Calculated properties

1. HfSSe in P21/m, sheet, 3 layers: PBE+D3(BJ) hole effective mass m_h* harmonically averaged over directions 0.210 m_e
2. YTaO4 in P2/c, (010) surface, 10.7 Å film: DFT (LDA) CBM depth below vacuum 3.73 eV
3. rhombohedral Si5C3Ge2 in R3m, point defect B(C) (site 3 of 3), B doping level: 16.7%: DFT (r2SCAN) density of electronic states g(E) within roughly 0.4 eV on either side of the Fermi level 0.153 states/eV per atom
4. LaYTa2O8 in P2, neutral Ta interstitial, 24-atom cell: DFT-PBEsol total spin magnetic moment of the cell 1 μB, largest local magnetic moment (spin contribution) 0.359 μB
5. orthorhombic VPtNi(010) slab in Imm2, film 5.5 angstroms in thickness: DFT-PBE surface formation energy 2.72 J m-2
6. hexagonal LiAg3 in P6_3/mmc, point defect Zn(Li), doped with 25% zinc and biaxially strained by +3% in the (0001) plane: r2SCAN+SOC (remark: doubtful) density of electronic states g(E) within roughly 0.4 eV on either side of the Fermi level 0.246 states/eV per atom
7. monoclinic GaAl2 in C2/m, point defect Ga(Al)^{×} (next to 6 Al and 6 Ga), simulation box of 36 atoms: DFT-PBEsol density of electronic states g(E) within roughly 0.4 eV on either side of the Fermi level 0.398 states/eV per atom
8. tetragonal Co2B(101) slab in I4/mcm, film 8.0 angstroms in thickness: PET-OMat-S (machine-learned potential) surface formation energy 2.67 J m-2